[MACE-MPA-0 (machine-learned potential)] tetragonal IrGaO4 (space group #109), neutral vacant Ir site (Va_{Ir}), 24-atom supercell, referenced to the pure elements: defect formation energy = 6.30 eV
[r2SCAN meta-GGA] rhombohedral CuNi2GeO6 (space group #146), neutral vacant O site (Va_{O}) (site 2 of 2), 40-atom supercell, referenced to the pure elements (remark: doubtful): defect formation energy = 1.90 eV
[r2SCAN meta-GGA] tetragonal TiMoCu (space group #129), neutral Mo on the Cu site (Mo_{Cu}), 24-atom supercell, referenced to the pure elements: defect formation energy = 1.17 eV
[DFT (PBEsol)] NiSiP2 (space group P-4m2), neutral P-on-Ni antisite, 32-atom cell, from the pure elements: defect formation energy = 0.88 eV
[r2SCAN meta-GGA] tetragonal Cr2Ir9Ni (space group #123), neutral Ni on the Cr site (Ni_{Cr}), 48-atom supercell, referenced to the pure elements (remark: doubtful): defect formation energy = 1.28 eV
[DFT (PBEsol)] tetragonal cadmium iron oxide (CdFe2O4) (space group #141), neutral vacant Fe site (Va_{Fe}), 28-atom supercell, referenced to the pure elements (remark: doubtful: the cells may be in different spin or electronic states, so their differences needn't come from the stated change): defect formation energy = 1.87 eV
[HSE06 hybrid DFT] monoclinic Sn2Ge3 (space group #8), neutral Sn on the Ge site (Sn_{Ge}) (site 2 of 6), 30-atom cell, Sn-rich growth conditions (remark: doubtful: it includes the strain energy of another functional's geometry): defect formation energy = 0.27 eV
[r2SCAN+rVV10] tetragonal FePt4Ni4 (space group #139), neutral vacant Pt site (Va_{Pt}), 27-atom supercell, referenced to the pure elements (remark: doubtful: it includes the strain energy of another functional's geometry): defect formation energy = 2.25 eV
[DFT (PBEsol)] orthorhombic La5Pd2Ga (space group #69), neutral native Pd interstitial (Pd_{i}), 32-atom supercell, referenced to the pure elements: defect formation energy = -0.68 eV
[HSE06 hybrid DFT] Ge5Si9C2 (space group Pm), neutral Si-on-Ge antisite (next to 2 Ge and 2 Si), 32-atom cell, from the pure elements (remark: doubtful: it includes the strain energy of another functional's geometry): defect formation energy = -0.17 eV
[TM] rhombohedral LaBiRu2O6 (space group #146), neutral vacant Ru site (Va_{Ru}) (site 2 of 2), 30-atom supercell, referenced to the pure elements (remark: doubtful: it includes the strain energy of another functional's geometry): defect formation energy = -0.19 eV
[DFT (PBEsol)] orthorhombic Cu5Zn6 (space group #71), neutral vacant Zn site (Va_{Zn}) (11-fold site), 33-atom cell, Cu-rich growth conditions: defect formation energy = 1.19 eV